DFT results

Ru4GeSi3 (space group P21, #4) by HSE06 (remark: doubtful: the step to a band edge, which was taken from another method's bands, may not hold here) -> calculated minimum vertical band gap 0.670 eV